Computed values

WCuCa2O6 (P-1, no. 2) by r²SCANh -> E_f -2.52 eV atom⁻¹
NiMg (P4/mmm, no. 123) by DFT (PBEsol) -> E_f -0.10 eV atom⁻¹